Within HSE06 hybrid DFT, Ga-on-Al substitution close to the Al2O3/GaN(0001) heterointerface (Al2O3/GaN interface #2 (N-polar, (000-1)), 4.9 Å on the amorphous Al2O3 side, bonded to 5 O) (remark: one site in one model; one charge is only metastable; includes a wider rearrangement of the stack; not converged with the cell's size; this method missed its lab check; includes rebonding) is found to have a position of the vertical -2 → -1 level above the top of the valence band of GaN of 1.90 eV, a relaxation energy after the vertical transition from charge -2 to -1 of 1.46 eV and a mass-weighted distortion ΔQ (-1/-2) of 4.7 amu^½ Å. Within HSE06 hybrid DFT, N-on-O substitution near the SiO2/polar GaN interfaces (1.3 Å into amorphous SiO2 from interface 1 (Ga face, (0001), of GaN), site bonded to 1 Ga + 1 Si) (remark: one site in one model; a metastable level; this method missed its lab check; includes rebonding) is found to have a position of the vertical +1 → 0 level above the top of the valence band of GaN of 2.15 eV, a relaxation energy after the vertical transition from charge +1 to 0 of 1.18 eV, a position of the vertical 0 → +1 level above the top of the valence band of GaN of -0.10 eV, a relaxation energy after the vertical transition from charge 0 to +1 of 1.07 eV and a mass-weighted distortion ΔQ (+1/0) of 6.0 amu^½ Å. V_Ga near the interface of pseudomorphic Al0.5Ga0.5N on GaN(0001) (6.2 Å into the GaN from interface 1 (Ga-face (0001) GaN against Al0.5Ga0.5N), site bonded to 4 N) was studied in HSE06 hybrid DFT (remark: one site in one model; a metastable level; a broken-symmetry spin state; this method missed its lab check), where its position of the vertical +1 → 0 level above the top of the valence band of GaN equals 1.07 eV, its relaxation energy after the vertical transition from charge +1 to 0 equals 0.37 eV, its position of the vertical 0 → +1 level above the top of the valence band of GaN equals 0.22 eV, its relaxation energy after the vertical transition from charge 0 to +1 equals 0.48 eV and its mass-weighted distortion ΔQ (+1/0) equals 1.8 amu^½ Å. Within HSE06 hybrid DFT, a Ga vacancy near the Al2SiO5/GaN(0001) interface (in GaN, 1.5 Å from interface 2 (GaN (000-1), N face, against Al2SiO5), 4 N neighbours) (remark: one site in one model; not converged with the cell's size; this method missed its lab check; includes rebonding) is found to have a position of the vertical -2 → -3 level above the top of the valence band of GaN of 4.14 eV, a relaxation energy after the vertical transition from charge -2 to -3 of 1.16 eV, a position of the vertical -3 → -2 level above the top of the valence band of GaN of 1.96 eV, a relaxation energy after the vertical transition from charge -3 to -2 of 1.02 eV and a mass-weighted distortion ΔQ (-2/-3) of 2.5 amu^½ Å. Within HSE06 hybrid DFT, a Ga vacancy near the interface of HfO2 on GaN(0001) (1.6 Å into the GaN from interface 2, the N face, (000-1), of GaN against HfO2, at a site bonded to 4 N) (remark: one site in one model; one charge is only metastable; includes a wider rearrangement of the stack; not converged with the cell's size; this method missed its lab check; includes rebonding) is found to have a position of the vertical -2 → -1 level above the top of the valence band of GaN of 0.35 eV, a relaxation energy after the vertical transition from charge -2 to -1 of 3.07 eV and a mass-weighted distortion ΔQ (-1/-2) of 35.4 amu^½ Å. an Al vacancy near the interface of pseudomorphic Al0.25Ga0.75N on GaN(0001) (6.1 Å into the Al0.25Ga0.75N from interface 2, the N face, (000-1), of GaN against Al0.25Ga0.75N, at a site bonded to 4 N) was studied in HSE06 hybrid DFT (remark: one site in one model; this method missed its lab check), where its position of the vertical 0 → -1 level above the top of the valence band of GaN equals 1.96 eV, its relaxation energy after the vertical transition from charge 0 to -1 equals 0.61 eV, its position of the vertical -1 → 0 level above the top of the valence band of GaN equals 0.84 eV, its relaxation energy after the vertical transition from charge -1 to 0 equals 0.51 eV and its mass-weighted distortion ΔQ (0/-1) equals 2.0 amu^½ Å. Ga-on-Si substitution near the Si3N4/polar GaN interfaces (Si3N4/GaN interface #1 (Ga-polar, (0001)), 4.0 Å on the amorphous Si3N4 side, bonded to 4 N) was studied in HSE06 hybrid DFT (remark: one site in one model; a metastable level; the glass itself may hold the carrier; this method missed its lab check), where its position of the vertical 0 → -1 level above the top of the valence band of GaN equals 1.64 eV, its relaxation energy after the vertical transition from charge 0 to -1 equals 0.81 eV and its mass-weighted distortion ΔQ (0/-1) equals 1.8 amu^½ Å.